Simulation summary

Compound, Symmetry, Case, Theory, Remark, Result
the reactant complex of the gas-phase ligand exchange Ni(EtCp)2 + Al(CH3)3 → Ni(EtCp)(CH3) + Al(EtCp)(CH3)2, -, triplet, r2SCAN-D4//ωB97X-D3(BJ), not checked against measurements, "H_rel (298 K, separated reactants as zero) -45.9 kJ/mol"
C, "P6_3/mmc, hexagonal", "layered graphitic form, fully relaxed shear deformation on the (10-10)[-12-10] slip system", optB88-vdW, not checked against measurements; in r2SCAN+rVV10 an instability sets in before the peak, engineering shear strain γm corresponding to the stress maximum 31.5 %
monoclinic HfO2, -, "arsenic atom occupying an oxygen lattice site, 3-fold O site, q = +5, relaxed to an off-site As_i–V_O-like geometry, no phonon–carrier scattering, defect density 1e20 cm⁻³, isotropic average", PBEsol (partly with r2SCAN force constants) + T-matrix and Boltzmann transport, the same calculation in r2SCAN missed its lab check on dopants that give free carriers; the defect's scattering is probably a little low; the host's anharmonic force constants fit less well than usual, reduction in lattice thermal conductivity at room temperature 36 %; defect-induced thermal resistivity at room temperature 44 m K/kW
α-cristobalite SiO2(101) with 4.9 single silanols per nm², -, "band of the Si-O stretch of O bonded to In and Si (one mode per cell) at the reacting site before the step In-O-H* + HfCl4 → In-O-HfCl3* + HCl (earlier: InMe3 binds at O-H and loses Me as CH4, then H2O replaces the grafted group's Me with OH, releasing CH4 (twice)), 1.6 nm² cell", rev-vdW-DF2, not checked against measurements, IR intensity per cell with the field normal to the surface 190 km/mol
Zn3MgSe4, "P-43m, cubic", "tantalum atom occupying a magnesium lattice site, alloy with ordered site occupancies", DD-RSH-CAM, -, upper limit of the stable charge-state range 3 e; lowest stable charge state 0.00 e
bare wurtzite ZnO(10-10), -, "surface O atom (bonded to Zn, and to W of the adsorbate; 2.0 Å above the adsorbate-free surface's top heavy atom) beside the adsorbed product of the step WF5* → WF4* + F* (earlier: WF6 dissociates at its bond to F), coverage 0.75 per nm²", r2SCAN on r2SCAN+rVV10 geometries, the product may have lower forms, ground-state partial charge on O from Bader analysis -0.98 e
"cleavage of hydrogen from surface-bound CHC, with C2 and H both staying adsorbed, on Ni2Al3(10-11) terminated by aluminum", -, -, rev-vdW-DF2, not checked against measurements, reaction energy at infinite separation of the adsorbed species 0.35 eV
"Si0.5Ge0.5(100) surface with OH on the dimer Si and H on the dimer Ge, in a zigzag pattern along each row", -, "band of the Si-O stretch of O bonded to Hf and Si (mixed with the Hf-O stretch of O bonded to Hf and Si; one mode per cell) at the reacting site after the step O-H* + HfCl4 → O-HfCl3* + HCl, supercell cross-section 1.2 nm²", rev-vdW-DF2, one random arrangement of the alloy; the product may have lower forms, band position (harmonic approximation) 932 cm⁻¹
bare α-Al2O3(1-102), -, "ordered monolayer of the sulfonic acid C18H38O3S (R-SO3H → RSO3* + H*, R = octadecyl, H* on a surface anion)", r2SCAN+rVV10 on rev-vdW-DF2 geometries, "not checked against measurements; a small difference, which magnifies errors", reaction energy per additional molecule as coverage goes from 2.74 to 4.11 nm⁻² (negative if favourable) -5.5 eV
clean GaAs(110) surface, -, "adsorbed product of the step TiCl4 → TiCl3* + Cl*, surface concentration Γ = 0.74 nm⁻²", r2SCAN on r2SCAN+rVV10 geometries, the product may have lower forms, ΔVL on adsorption with respect to the adsorbate-free substrate 0.17 eV
gaseous BMe2(CH2tBu), -, name: dimethyl(neopentyl)borane, binary-encounter-Bethe (BEB) theory on Hartree-Fock orbitals with an ωB97M-V threshold, this method missed its lab check, total electron-impact ionization cross section at the peak 21.0 Å²
the gas-phase ion-pair formation e⁻ + Co(CO)(NO)(PMe3) → Co(NO)(PMe3)⁻ + CO⁺ + e⁻, -, -, r2SCAN-D4//ωB97X-D3(BJ), not checked against measurements; a structure keeps a stray imaginary mode, thermochemical threshold Eth(0 K) 15.49 eV
HfZrO4, Pc, "C on O's site next to Si on Hf's site, polar orthorhombic phase, Hf and Zr in alternate (001) planes, charge -2, at a 4-fold site of O, C1 symmetry, local vibrational mode: the 3rd highest of 3", r2SCAN, "its lab check passed, but had no case like this; the structure may be metastable in r2SCAN; may lie within the host's longitudinal optical band", ²⁸Si→³⁰Si isotope shift of the harmonic frequency for the defect's Si atom -4.9 cm⁻¹; harmonic vibrational frequency shift on substituting ¹³C for the defect's ¹²C -3.7 cm⁻¹
the reaction SiH2I2* → SiHI2* + H* on Si-terminated CoSi2(111) precovered with 1.8 PF3 per nm², -, 1.12 nm² cell, harmonic transition-state theory on r2SCAN+rVV10//rev-vdW-DF2, the same calculation in rev-vdW-DF2 missed its lab check on clean surfaces' barriers, "200 °C forward rate constant, log10(k/s⁻¹) 8.5; 300 °C forward rate constant, log10(k/s⁻¹) 9.2; 400 °C forward rate constant, log10(k/s⁻¹) 9.7; log10 kb (s⁻¹ per site, unit coverages) at 300 °C -2.1"
Si–O bond cleavage in Si(OH)2F-OSiH3 (a cluster model of SiO2) by H3PO4 in aqueous solution, -, "no further explicit solvent waters, etchant at 1 M, associative pathway", DLPNO-CCSD(T)/CBS//B3LYP-D4 plus ωB97M-V/SMD solvation, this method missed its lab check, Gibbs free energy of the product complex relative to the separated reactants at 25 °C 33.8 kJ/mol
"ML MoS2:Cl (Cl in place of S, 1.4 per nm²)", -, "recoil ejection of Mo from the surface, θ = 0° kick along the outward normal to Mo, anchored by 5 Mo-S and 1 Mo-Cl bonds, 1.77 Å below the highest atom, 1.40 nm² cell, 0 K", r2SCAN+rVV10 on r2SCAN geometries, not checked against measurements, unrelaxed removal energy of neutral Mo (all atoms fixed) 11.33 eV
ZnGaInO4, "P2/m, monoclinic", "nitrogen–zinc defect pair (N_O–Zn_Ga), ordered-cation cell, O site, neighbours 2 Ga + 2 Zn, d_avg = 1.99 Å, M = 2 μB (q = 0), M = 1 μB (q = -1), metastable at q = -1", r2SCAN, "one charge is never the lowest (negative U); the pair isn't bound at some charges; such barriers missed their lab check, and real ones can be far lower", "classical electron trapping barrier from configuration-coordinate potential energy curves, defect charge 0 before capture 0.12 eV; Marcus electron-capture barrier, q = 0 0.16 eV; non-radiative hole-capture barrier by Marcus theory, starting from charge state -1 0.00 eV"
third intermediate in the aqueous cleavage of the Ge-N bond of GeF3-NHGe(OH)3 (a cluster model of the oxidised surface of a nitride of Ge) by H2O2 (keeping its O-O bond), -, "3 further explicit waters, etchant at 1 mol/L, associative path; at this point: adduct", ωB97M-V/SMD//B3LYP-D4, -, Wiberg index of the scissile Ge–N bond to the leaving group 0.60; IAO-derived charge of the germanium center 1.86 e; q_IAO(leaving N) -0.89 e; WBI of the newly formed Ge–O bond 0.76
a C vacancy with added H near the interface of SiO2 on the polar faces of 4H-SiC, -, "3.8 Å into the 4H-SiC from interface 1, the Si face, (0001), of 4H-SiC against SiO2", r2SCAN, one site in one model; a metastable level in HSE06; the same calculation in HSE06 missed its lab check, +3/+2 trap level above the valence band edge of 4H-SiC 0.22 eV; +2/+1 trap level above the valence band edge of 4H-SiC 0.21 eV
anatase TiO2, -, "germanium atom occupying a titanium lattice site, total spin moment of 1 μB in the +1 charge state and 0 μB in the 0 charge state", HISS, such values missed their lab check, vertical photoluminescence energy for electron capture at charge +1 1.58 eV
dissociation of adsorbed IrCl(CO)3 into adsorbed IrCl(CO)2 and CO on the Al/Ir-terminated IrAl(110) surface bearing 2.0 CH3CH(CH2)CH3 per nm², -, cell cross-section 1.02 nm^2, harmonic transition-state theory on optB88-vdW//rev-vdW-DF2, "the same calculation in rev-vdW-DF2 missed its lab check on clean surfaces' barriers; a bond is so stretched that an adsorbate may be little more than its pieces; an adsorbed state may be short-lived; it may split as it lands; may be too fast, as any rise to the separated fragments isn't counted; further bonds break past the saddle", "200 °C forward rate constant, log10(k/s⁻¹) 9.4; 300 °C forward rate constant, log10(k/s⁻¹) 10.0; 400 °C forward rate constant, log10(k/s⁻¹) 10.5"
adlayer of dmap on Al/Cu-terminated η2-CuAl(001) (axes b < c < a), -, "1.48 nm² cell, dmap: 1-dimethylamino-2-propoxide", rev-vdW-DF2, lies above a mixture of thinner and denser layers in rev-vdW-DF2, "work function at a coverage of 3.4 per nm² 3.00 eV; adsorbate Bader charge, averaged over the adlayer, at 3.4 adsorbates/nm² -0.91 e"
amorphous InZnO_x (In/Zn = 1/1), -, "O atom (bonded to 4 In; 3.78 Å from the defect) at interstitial H (charge -1; as a hydroxyl; nearest metals In at 2.5 Å, In at 2.7 Å, In at 2.8 Å, In at 2.8 Å and In at 3.1 Å)", r2SCAN, "not checked against measurements; a learned potential made the glass; it may ionize in a larger cell; metals trap two of the electrons, and in HSE06 such forms are almost never as stable as charge +1; without the cell's charged background, about 0.2 eV higher per unit of positive charge; with the core hole its sign may differ", "O 1s binding energy shift without final-state effects, relative to the O average in the defect-free film 0.26 eV; defect-induced initial-state shift in the O 1s binding energy of the same atom 0.01 eV"
MoO2Cl2* → MoOCl2* + O* on Mo(321) precovered with 12.6 NH/nm², -, cell cross-section 1.11 nm^2, harmonic transition-state theory on RPBE//rev-vdW-DF2, "a bond is so stretched that an adsorbate may be little more than its pieces; it may split as it lands; the barrier may be far too high, as the path may not begin at the reactant's lowest pose; the layer rearranges into a higher form than its reference, and a lower one may exist; the barrier may be far too high, as the top wasn't joined to the reactant; no saddle, as the path falls straight to the products; may be too fast, as any rise to the separated fragments isn't counted", "200 °C forward rate constant, log10(k/s⁻¹) 6.0; 300 °C forward rate constant, log10(k/s⁻¹) 7.1; 400 °C forward rate constant, log10(k/s⁻¹) 7.9"